First-principles data

HSE06 gives Co$_{3}$Ga$_{2}$Ge (#65) a D(E) averaged from about 0.4 eV below to about 0.4 eV above E$_{F}$ of 0.260 states/eV per atom, a spin polarisation in the vicinity of the Fermi level of -9.01 % and a maximum spin magnetic moment on a single atom of 1.016 μ_B.
PBEsol+DMFT predicts that Ti$_{3}$C (#71) has a max. long-lived d moment (PM state) of 0.138 μ_B, a largest instantaneous d-shell magnetic moment of 1.606 μ_B and a quasiparticle mass enhancement 1/Z of 1.173.
PET-OMat-S (machine-learned potential) predicts that Zr$_{2}$Ti$_{2}$C$_{3}$ (#12) has a bulk modulus of 167 GPa.
r2SCAN gives a neutral Ga-on-P antisite (next to 4 Al) in In2GaAl4P7 (Imm2) (28-atom cell, from the pure elements) a ΔE$_{f}$ of 3.69 eV.
LDA gives rubidium calcium fluoride (RbCaF$_{3}$) (#127) a lowest zone-centre optic mode frequency (negative when imaginary) of 49.92 cm^-1.
r²SCAN+D3(BJ)-ATM predicts that a Bi$_\text{Ge}$ center in Nb$_{4}$AlGeC$_{2}$ (#187) (25% Bi) has a D(E) averaged from about 0.4 eV below to about 0.4 eV above E$_{F}$ of 0.410 states/eV per atom.
HSE06 gives Nb$_{2}$AuC (#63) an average volume per atom of 14.8 A^3/atom.
HSE06 predicts that a Zn$_\text{Ag}$ center in Au$_{3}$Ag$_{2}$In$_{3}$ (#193) (1 in 8) has a D(E) averaged from about 0.4 eV below to about 0.4 eV above E$_{F}$ of 0.245 states/eV per atom.
SevenNet-0 (machine-learned potential) predicts that Hf2ZrTiGe4O16 (Pmm2) has a bulk modulus of 189 GPa.
r2SCAN gives NbTi3O8 (Cm) a cell parameter a of 10.32 angstrom, a cell parameter along the b axis of 3.848 angstrom and a length of lattice vector c of 7.691 angstrom.
PBEsol gives Nb8Ir (I4/mmm) a C$_{33}$ of 300.0 GPa, a C$_{44}$ of 53.52 GPa, a Voigt-Reuss-Hill Poisson ratio ν$_{VRH}$ of 0.357, a longitudinal sound velocity v$_{l}$ (polycrystalline) of 5.374 km s⁻¹, a v$_{t}$ (polycrystal) of 2.534 km s⁻¹ and a Debye temperature derived from elastic moduli of 330.0 K.
HSE06 gives NiAlNO (100) (#129) (3.5 Å film) an ionization potential of 5.37 eV.